Computed values

At the r2SCAN level, BeAl₂O₄ (Fd3̄m, no. 227) shows a calculated dE_g/d ln V of -11.75 eV, a band gap pressure coefficient of 51.4 meV per GPa and a calculated change in the minimum direct gap per unit volumetric strain of -11.75 eV.

According to r²SCAN+U, LiNbO3-type PbNiO₃ has a calculated dE_g/d ln V of 0.51 eV, a band gap pressure coefficient of -3.5 meV per GPa, a calculated change in the minimum direct gap per unit volumetric strain of 0.07 eV and a relative gain in the moments on expanding the lattice by 1% in volume of 0.10 %.

According to r²SCAN+U, LiCa₇Fe₈Te₈O₄₈ (P1, no. 1) has a calculated dE_g/d ln V of 0.63 eV, a band gap pressure coefficient of -7.3 meV per GPa and a relative gain in the moments on expanding the lattice by 1% in volume of 0.15 %.

According to r2SCAN, NaSr₄GdYAl(BO₃)₆ (P1, no. 1) has a calculated dE_g/d ln V of -3.61 eV, a band gap pressure coefficient of 42.0 meV per GPa, a calculated change in the minimum direct gap per unit volumetric strain of -3.51 eV and a relative gain in the moments on expanding the lattice by 1% in volume of 0.00 %.

According to r2SCAN, Li₁₁Mg₆Al₁₅As₄Se₈S₂₀ (P4̄2m, no. 111) has a calculated dE_g/d ln V of 1.07 eV, a band gap pressure coefficient of -20.9 meV per GPa and a calculated change in the minimum direct gap per unit volumetric strain of 0.83 eV.

At the r²SCAN+U level, Mo₂O₃ (R3̄c, no. 167) shows a calculated dE_g/d ln V of 2.81 eV, a band gap pressure coefficient of -14.4 meV per GPa and a relative gain in the moments on expanding the lattice by 1% in volume of 0.57 %.